With r2SCAN meta-GGA, we obtain for an O atom (bonded to 2 In and 1 Ga; 2.47 Å from the defect) at an O vacancy (charge +2; the missing O was bonded to 3 In and 1 Ga; nearest metals In at 2.0 Å, In at 2.2 Å, Ga at 2.8 Å, In at 2.8 Å and In at 3.5 Å) in amorphous InGaZnO4 (cooled at 270 K/ps) (remark: such values missed their lab check; a learned potential made the glass; the structure isn't a minimum in HSE06; includes a lasting rearrangement of the glass) a quadrupole coupling C_Q of ¹⁷O of 5.52 MHz and a field-gradient asymmetry η of 0.16.